First-principles data

Q: What does r2SCAN+rVV10 give for a shorted capacitor of polar (Pca21) Hf0.5Zr0.5O2 (111) between Ir(111) electrodes (6 cation planes thick, ordered alloy, fcc Ir strained to fit the film, abrupt single-domain model, polarization counted from cubic fluorite, with 1/2 N added for each outermost cation at its top interface, polarized away from the top interface, at the interface that the polarization points away from) (remark: not checked against measurements)?
A: The Δz_max of the film's O beyond its outermost cations is 1.29 Å.

Q: What does r2SCAN+rVV10 give for a short-circuited TiN(111)/Al0.67Sc0.33N(0001)/TiN(111) capacitor with a wurtzite film and Ti-terminated electrodes (8 cation planes thick, ordered alloy with zigzag chains of the rarer cation, rock-salt TiN strained to fit the film, abrupt single-domain model, with 1/3 N removed and 1/3 O added for each outermost cation at its top interface, polarized toward the top interface, at the interface that the polarization points toward) (remark: not checked against measurements; the electrode is strained by up to 5.6%)?
A: The Δz_max of the film's O beyond its outermost cations is -0.69 Å.